Computed values

olivine-type MgAl2S4, silicon dopant on an aluminum site (Si_{Al}), on the 4c site with fractional coordinates (0.41, 0.25, 0.91) | HSE | transition level above valence band (+1/-1) 3.19 eV | transition level below conduction band (+1/-1) 0.87 eV
Nb3Sb2Te5 [I-43m], O on Te's site, site 12d at 0.25 0.5 0 | HSE | transition level above valence band (+1/0) 0.41 eV | transition level below conduction band (+1/0) 0.84 eV | transition level above valence band (0/-1) 0.77 eV | transition level below conduction band (0/-1) 0.48 eV | transition level above valence band (-1/-2) 1.20 eV | transition level below conduction band (-1/-2) 0.05 eV
rutile TiO2 [P42/mnm], aluminum–vacancy defect pair (Al_{Ti}–V_{O}) | HSE (remark: sensitive to the host's soft mode) | transition level above valence band (+2/+1) 0.39 eV | transition level below conduction band (+2/+1) 2.99 eV | transition level above valence band (+1/0) 3.14 eV | transition level below conduction band (+1/0) 0.25 eV
ordered Ge0.25Si0.75 [P-4m2], arsenic dopant on a germanium site (As_{Ge}) | r2SCAN with HSE06 band edges | transition level above valence band (+1/0) 0.89 eV | transition level below conduction band (+1/0) 0.04 eV
ordered Sc0.125Al0.875N [Cm], thulium dopant on a scandium site (Tm_{Sc}) | r2SCAN with HSE06 band edges (remark: 4f levels left out) | transition level above valence band (+1/0) 0.73 eV | transition level below conduction band (+1/0) 4.62 eV
BaMg2Bi2 [P-3m1], barium vacancy (V_{Ba}) | r2SCAN+rVV10 with HSE06 band edges | transition level above valence band (0/-1) 0.02 eV | transition level below conduction band (0/-1) 1.10 eV | transition level above valence band (-1/-2) 0.07 eV | transition level below conduction band (-1/-2) 1.05 eV
CuBS2 [I-42d], S vacancy | DD-RSH-CAM (remark: further charges may be stable) | transition level above valence band (+2/0) 1.18 eV | transition level below conduction band (+2/0) 1.94 eV | transition level above valence band (0/-1) 1.72 eV | transition level below conduction band (0/-1) 1.40 eV | transition level above valence band (-1/-2) 2.63 eV | transition level below conduction band (-1/-2) 0.49 eV
NaCuZrS3 [Cmcm], nickel dopant on a zirconium site (Ni_{Zr}) | r2SCAN with HSE06 band edges | transition level above valence band (0/-1) 0.28 eV | transition level below conduction band (0/-1) 1.12 eV | transition level above valence band (-1/-2) 0.54 eV | transition level below conduction band (-1/-2) 0.86 eV